| Formula | Symmetry | Functional | Width of hyperbolic range [eV] | Mean interband ε2 from 800 to 2500 nm |
|---|---|---|---|---|
| SrNiPdBi2 | P21/m | r2SCAN | 0.00 | 36 |
| ScRhGa2 | Cmcm, no. 63 | r2SCAN | 0.00 | 28 |
| Mg2NiCu5 | P4/mmm, no. 123 | r2SCAN | 0.00 | 28 |
| Sr2Pd3InGa4 | P-4m2, no. 115 | r2SCAN | 0.00 | 36 |
| CaLa2PdPt2Sn3 | Amm2, no. 38 | r2SCAN | 0.00 | 27 |
| SrCuAuP | P4/nmm | r2SCAN | 0.18 | 16 |
| Y2Mg3In3 | Pmmm, no. 47 | r2SCAN | 0.00 | 28 |
| Y4MgAg5 | P4/mmm, no. 123 | r2SCAN | 0.00 | 29 |
| Pd3Zn3Al | R-3m, no. 166 | r2SCAN | 0.00 | 61 |
| Au5Sb4 | I4/m, no. 87 | r²SCAN+rVV10 | 0.00 | 52 |
| HfRh2Si2 | I4/mmm, no. 139 | r2SCAN | 0.00 | 25 |
| CuGeP2 | I-42d, no. 122 | r2SCAN | 0.00 | 14 |